DFT results

Compound & System & Functional & Remark & off-normal exit angle of the reflected H projectile [deg] & Angular deflection of the scattered hydrogen from its initial direction [deg] \\
\hline
bare TiN(100) & one impact of a neutral 5 eV H atom, incident along the normal, aimed at a point 0.1 Å from the highest Ti atom, on a line that passes 0.10 Å from Ti 0.2 Å below the top and 0.10 Å from N 2.2 Å below the top, slab at 0 K & r2SCAN molecular dynamics & not checked against measurements; one trajectory, not a mean; leaves out the loss to the electrons, which may be larger & 9 & 171 \\